cyclo[CH(SiCl3)CHCHCHCH] adsorbed on Si-terminated C49-TiSi2(021) (axes a < c < b) by rev-vdW-DF2 => smallest bond length between C of the adsorbate and Si of the surface 2.00 Å, d_max(Cl-Si) within the adsorbate 2.06 Å, length of the Si–C bond in the adsorbed state 1.88 Å, longest C–C bond in the adsorbed species 1.55 Å
CH adsorbed on Si-terminated hexagonal MoSi2(10-11) by rev-vdW-DF2 => smallest bond length between C of the adsorbate and Si of the surface 1.92 Å, smallest bond length between C of the adsorbate and Mo of the surface 2.54 Å, length of the C–H bond in the adsorbed state 1.10 Å
adsorbed CH₂OH on Ni–Si-terminated NiSi(010) (lattice constants ordered b < a < c) by rev-vdW-DF2 => smallest bond length between C of the adsorbate and Si of the surface 1.95 Å, smallest bond length between O of the adsorbate and Si of the surface 1.94 Å, length of the C–H bond in the adsorbed state 1.10 Å, length of the C–O bond in the adsorbed state 1.50 Å, length of the O–H bond in the adsorbed state 1.01 Å
CH₂CCHC on the Si-terminated PtSi(011) surface (axes b < a < c) by rev-vdW-DF2 => smallest bond length between C of the adsorbate and Si of the surface 1.80 Å, smallest bond length between C of the adsorbate and Pt of the surface 2.23 Å, longest C–C bond in the adsorbed species 1.46 Å, d_max(C-H) within the adsorbate 1.10 Å